DFT results

Compound  System  Method  Remark  Result
clean Ge(100)-p(2×2) surface with asymmetric dimers  surface Ge atom (bonded to 3 Ge, and to Zn of the adsorbate; 0.4 Å below the adsorbate-free surface's top heavy atom) beside reacted ZnEt2 (split into C2H5Zn (on Ge) and C2H5 (on Ge)), θ = 0.78 nm⁻²  r2SCAN ΔSCF on r2SCAN+rVV10 geometries  its lab check passed, but had no case like this; a 3p hole stands in for the 3d one; other products may be lower  BE(Ge 3d5/2) relative to E_vac of the surface prior to adsorption (single-line experimental calibration) 33.44 eV; EB(Ge 3d5/2) − EB(substrate Ge 3d5/2) -0.36 eV; initial-state component of the Ge 3d5/2 binding energy shift with respect to the substrate line -0.43 eV; final-state (screening) contribution to the Ge 3d5/2 binding energy shift from the substrate line 0.07 eV
H-terminated Si0.5Ge0.5(100)-(2×1) (one H per dimer atom)  surface Ge atom (bonded to H and 2 Ge, and to Si of the adsorbate; 0.1 Å above the adsorbate-free surface's top heavy atom) beside reacted SiH2 (inserted into a surface Ge-Si bond), θ = 0.82 nm⁻²  HSE06 ΔSCF on r2SCAN+rVV10 geometries  its lab check passed, but had no case like this; one random arrangement of the alloy; a 3p hole stands in for the 3d one; other products may be lower  BE(Ge 3d5/2) relative to E_vac of the surface prior to adsorption (single-line experimental calibration) 33.94 eV; EB(Ge 3d5/2) − EB(substrate Ge 3d5/2) 0.25 eV